compound, space group, system, theory, remark, formation energy E_f [eV]
ordered CdS0.625Te0.375, "Cm, no. 8", "neutral sulfur vacancy (site 4 of 5), pure-element reservoirs, 32-atom supercell", PET-MAD-S 1.6 (machine-learned potential), -, 2.87
Mg3HfZr12, "P4/mmm, no. 123", "neutral hafnium self-interstitial, pure-element reservoirs, 32-atom supercell", MACE-MPA-0 (machine-learned potential), -, 3.94
Hg2Zn2OF6, "Fd-3m, no. 227", "neutral fluorine vacancy, pure-element reservoirs, 44-atom supercell", DFT-HSE06, doubtful: it includes the strain energy of another functional's geometry, 3.58
Ba2Pd4SnSb3, "P-4m2, no. 115", "neutral antimony vacancy (4-fold site), pure-element reservoirs, 30-atom supercell", r²SCAN+SOC, doubtful: it includes the strain energy of another functional's geometry, 1.90
PdNiIn2, "Fm-3m, no. 225", "neutral nickel vacancy, pure-element reservoirs, 32-atom supercell", DFT-HSE06, doubtful: it includes the strain energy of another functional's geometry, 0.11
Sr2PtZn3Ge4, "P-4m2, no. 115", "neutral zinc vacancy (5-fold site), pure-element reservoirs, 30-atom supercell", DFT (LDA), doubtful: it includes the strain energy of another functional's geometry, 0.95
Pd2AgSe4, "Fd-3m, no. 227", "neutral selenium vacancy, pure-element reservoirs, 56-atom supercell", DFT-r2SCAN, doubtful, 1.24
ordered SrAg2Sb0.5As1.5, "P-4m2, no. 115", "neutral strontium vacancy, pure-element reservoirs, 30-atom supercell", DFT-r2SCAN, -, 3.94
ordered ScTe0.5Se0.5, "P-6m2, no. 187", "neutral scandium vacancy, pure-element reservoirs, 36-atom supercell", MS0, doubtful: it includes the strain energy of another functional's geometry, 0.25
AgCu4Sn, "F-43m, no. 216", "neutral copper vacancy, pure-element reservoirs, 24-atom supercell", DFT-r2SCAN, -, 0.85
Hf3TaRu2, "P4/mmm, no. 123", "neutral hafnium vacancy (8-fold site), pure-element reservoirs, 24-atom supercell", DFT-PBEsol, -, 4.58
SrLaY2Co, P4/mmm, "neutral Sr vacancy, 30-atom cell, from the pure elements", MACE-MPA-0 (machine-learned potential), -, 1.10